| Compound | Functional | Remark | Bond dissociation energy (BDE) at 0 K [eV] |
|---|---|---|---|
| the gas-phase dissociation MoCpCl → MoCp + Cl | PBE0-D3(BJ)//ωB97X-D3(BJ) | not checked against measurements | 5.28 |
| gas-phase dissociation SiEtF3 → SiEtF2 + F | r2SCAN-D4//ωB97X-D3(BJ) | not checked against measurements | 6.87 |
| gas-phase dissociation AlMe(OSiMe3) → AlMe + OSiMe3 | CCSD(T)//ωB97X-D3(BJ) | not checked against measurements | 4.27 |
| gas-phase dissociation Hf(CH2Ph)Cl3 → HfCl3 + CH2Ph | ωB97M-V//ωB97X-D3(BJ) | not checked against measurements | 3.05 |